{"compound": "Pb₂SnZnSe₄", "space_group": "P4/mmm, No. 123", "method": "DFT-PBEsol", "volume per atom [Å3/atom]": 25.8}
{"compound": "Lu₂ScCuO₆", "space_group": "P1̄, No. 2", "method": "DFT-r2SCAN", "volume per atom [Å3/atom]": 11.8}
{"compound": "CoCu2Al4", "space_group": "C2/m", "method": "DFT-HSE06", "volume per atom [Å3/atom]": 13.5}
{"compound": "TiVO₃", "space_group": "R3c, No. 161", "method": "DFT-r2SCAN", "remark": "not the ground state", "volume per atom [Å3/atom]": 10.4}
{"compound": "BaAl₂Ga₂O₇", "space_group": "P6₃/m, No. 176", "system": "external pressure of 4.5 GPa", "method": "r2SCAN+rVV10", "volume per atom [Å3/atom]": 11.8}
{"compound": "UCoP₂", "space_group": "P4/nmm, No. 129", "method": "DFT-HSE06", "remark": "doubtful", "volume per atom [Å3/atom]": 16.2}
{"compound": "Ru2RhCo4Ni", "space_group": "P4/mmm", "method": "MACE-MPA-0 (machine-learned potential)", "volume per atom [Å3/atom]": 12.2}
{"compound": "ZrMo₂SiC₄", "space_group": "P3m1, No. 156", "method": "DFT-r2SCAN", "volume per atom [Å3/atom]": 12.9}
{"compound": "TaNb₂S₃Se₃", "space_group": "Cm, No. 8", "method": "rev-vdW-DF2", "volume per atom [Å3/atom]": 20.7}
{"compound": "Zn4AlGaO7", "space_group": "P63/mmc", "system": "+1.5% biaxial strain in the (0001) plane", "method": "DFT-PBEsol", "volume per atom [Å3/atom]": 11.2}
{"compound": "NaLaIn2I6", "space_group": "R3", "system": "-3% uniaxial strain along [0001]", "method": "DFT-PBEsol", "volume per atom [Å3/atom]": 42.6}
{"compound": "RuNi5", "space_group": "Cmmm", "method": "PET-OMat-S (machine-learned potential)", "volume per atom [Å3/atom]": 11.3}